compound & symmetry & functional & free-carrier plasma energy in the c direction [eV] & (ρλ)_avg over directions [10⁻¹⁶ Ω m²] & product of resistivity and electron mean free path in the ab plane [10⁻¹⁶ Ω m²] & ρλ product along [001] [10⁻¹⁶ Ω m²] \\
\hline
CoFe & I41/amd & GGA-PBEsol & 5.786 & 6.609 & 6.305 & 7.314 \\
tetragonal manganese(II) selenide & P4/nmm & rev-vdW-DF2 & 0.889 & 24.68 & 17.39 & 152.6 \\
FeCo2Ni & P3m1 & GGA-PBE & 5.063 & 7.767 & 7.131 & 9.453 \\
tetragonal manganese aluminum & P4/mmm & GGA-PBE & 6.511 & 9.659 & 11.20 & 7.576 \\